Calculated properties

[SevenNet-0 (machine-learned potential)] K2HfNbO6 [Fm-3m], Ba substituting for K, 1 in 8: substitution energy E_sub = -4.55 eV
[DFT-PBEsol] Ti3Cu2Ga [P4/mmm]: density of states N(E) averaged over approximately EF ± 0.2 eV = 0.995 states/eV per atom
[DFT-HSE06] TiRh6Al5 [Cmmm]: computed bandgap energy = 0.00 eV
[DFT (LDA)] ZrRu3C [Pm-3m]: density of states N(E) averaged over approximately EF ± 0.4 eV = 0.347 states/eV per atom
[optB86b-vdW] YTaN2O (110) [Pmc21], film 6.3 angstroms in thickness (remark: doubtful: it includes the strain energy of another functional's geometry): γ_surf = 1.58 J/m2
[DFT-HSE06] Ag4TaNb3O12 [Im-3m]: volume per atom = 12.3 Å3/atom
[GW (G0W0 from HSE06)] RbScHgF6 [P312]: computed widest gap in the density of states around EF = 7.626 eV, computed highest occupied to lowest unoccupied eigenvalue gap = 7.626 eV
[HSE12+SOC] Li2NbO3 (010) [C2/m], film 13.2 angstroms in thickness: IP = 4.60 eV
[r2SCAN+D3(BJ)] Nb2Se3 [P3m1], two-dimensional crystal, 2-layer slab: density of states N(E) averaged over approximately EF ± 0.2 eV = 0.455 states/eV per atom
[r2SCAN+SOC] Ba3Ca [P4/mmm], (110) surface, 10.1 Å film: γ_surf = 0.36 J/m2
[DFT-r2SCAN] K2MgH3F [Immm], (010) surface, 10.1 Å film: electron affinity = 0.63 eV
[DFT-r2SCAN] Rb5AgO2Te [P4/mmm], lead atom occupying a silver lattice site, 1 out of 4: total spin moment ms of the cell = 1 Bohr magnetons, maximum spin magnetic moment on a single atom = 0.066 Bohr magnetons
[r2SCAN+SOC] Ni6GeTe2 [I4mm], Se substituting for Te (8-fold site), 1 in 8: density of states N(E) averaged over approximately EF ± 0.4 eV = 0.649 states/eV per atom
[DFT-r2SCAN] Zr2N2Te [P63/mmc], arsenic atom occupying a tellurium lattice site, 1 out of 6: substitution energy E_sub = 0.60 eV
[DFT-HSE06] Hf2Zr2N3 [C2/m]: density of states N(E) averaged over approximately EF ± 0.2 eV = 0.314 states/eV per atom
[DFT-r2SCAN] Rh3Cu [I4/mmm]: heat of formation = 0.08 eV atom⁻¹
[DFT-HSE06] MgAcReO6 [P312], (11-20) surface, 7.9 Å film (remark: doubtful: it includes the strain energy of another functional's geometry): γ_surf = 0.86 J/m2
[DFT-r2SCAN] NbCo4Ag [F-43m], neutral oxygen interstitial, 24-atom simulation cell, with respect to the elemental phases: formation enthalpy = -0.80 eV
[DFT-HSE06] TiRuRhIn [F-43m], neutral indium-on-titanium antisite, 32-atom simulation cell, with respect to the elemental phases (remark: doubtful: it includes the strain energy of another functional's geometry): formation enthalpy = 1.83 eV
[DFT-PBEsol] Mo2RuNi (100) [I4/mmm], film 5.7 angstroms in thickness: density of states N(E) averaged over approximately EF ± 0.2 eV = 1.117 states/eV per atom
[DFT (LDA)] La6In2CO [Fm-3m], Zn substituting for In, 1 in 8 (remark: doubtful: it includes the strain energy of another functional's geometry): substitution energy E_sub = 1.40 eV
[DFT-HSE06] Mg3SiGe [Pmc21]: computed bandgap energy = 0.00 eV
[HISS] CsGdSe2 [R-3m]: volume per atom = 33.1 Å3/atom
[EAM (force field)] Fe3Co5Pt [Imm2] (remark: doubtful: the cell and its end members may not have kept one structure): enthalpy of mixing ΔH_mix from the I4/mmm end members Co8Pt and Fe8Pt = 11.06 meV/atom
[HSE12s] CrPt4Cu3 [C2/m], gold atom occupying a copper lattice site (next to 4 Cr and 8 Pt), 1 out of 12 (remark: doubtful: the average over energy may be far from the value at the Fermi level itself, and can even change the other way): spin polarisation in the vicinity of the Fermi level = 11.21 %
[DFT-r2SCAN] Ni2Zr3Ge4 [C2/m]: shortest interatomic contact = 2.306 Å
[DFT-PBEsol] AuCu2Zn, thin (110)-oriented layer, ~9 Å thick ({101} of the parent tetragonal lattice), outermost Au replaced by Cd: density of states N(E) averaged over approximately EF ± 0.2 eV = 0.318 states/eV per atom
[DFT-HSE06] Cd5ZnSeTe5 [Cm], phosphorus atom occupying a tellurium lattice site (site 1 of 5), 1 out of 15: computed widest gap in the density of states around EF = 1.296 eV, computed highest occupied to lowest unoccupied eigenvalue gap = 0.000 eV
[DD-PBE0] TlSn2Br5 [Fmmm], Ge substituting for Sn, 1 in 8 (remark: doubtful: the cells may differ in a second way, such as a distortion that only some of them made, so their differences needn't come from the stated change): computed widest gap in the density of states around EF = 3.633 eV, computed highest occupied to lowest unoccupied eigenvalue gap = 3.633 eV
[r2SCAN+D3(BJ)-ATM] LiRuBi2O6 [P21/c], neutral oxygen vacancy (4-fold site), supercell size: 40 atoms (remark: not the ground state): total spin moment ms of the cell = 10 Bohr magnetons, maximum spin magnetic moment on a single atom = 1.604 Bohr magnetons
[DFT-HSE06] AuCu2Sn4 [R-3m]: computed bandgap energy = 0.00 eV
[PET-OMat-S (machine-learned potential)] Mg3Cd3Se2Te4 [P3m1], vanadium atom occupying a cadmium lattice site (site 1 of 3), 1 out of 9: substitution energy E_sub = 1.24 eV